Computed values

crystal  symmetry  system  method  result
tetragonal CsRb2MnO4  I-42m  -  DFT-PBEsol  largest on-site spin moment 1.458 μ_B
trigonal WMo5N3  P3m1  +2% isotropic strain within the (0001) plane  DFT (r2SCAN)  unit-cell parameter a 2.937 Å; cell length c 14.76 Å; crystallographic density Dx 10.63 g/cm^3; mean distance to the closest neighbouring atom 2.157 Å; distance from nitrogen to the closest atom in its first coordination shell 2.152 Å; distance from nitrogen to the furthest atom in its first coordination sphere 2.175 Å
C9H10P2  P21  -  r²SCAN+D3(BJ)  formation energy per atom 0.06 eV atom⁻¹
tetragonal ZrNbPt12Sb2  I4/mmm  -  PBEsol+DMFT  long-time d-shell moment in the paramagnet (maximum over sites) 0.146 μ_B; maximum instantaneous local moment of a d shell 1.704 μ_B; mass enhancement m*/m 1.016
monoclinic Pb2MgCdSn2Se6  C2  biaxially strained by -1.5% in the (010) plane, cell otherwise fixed  DFT-PBEsol  E_strain 5.340 meV/atom; mean in-plane stress (negative in compression) -2.158 GPa
monoclinic Ni4AgSn  C2/m  -  DFT-PBEsol  formation energy per atom 0.00 eV atom⁻¹
triclinic TaNb3P8  P1  biaxially strained by +3.6% in the (001) plane, cell otherwise fixed  DFT (r2SCAN)  E_strain 44.94 meV/atom; mean in-plane stress (negative in compression) 11.69 GPa
rhombohedral Ta2CrMn3  R-3m  magnetic moments in a 120° arrangement  WC  magnetic moment 0.01 μB/atom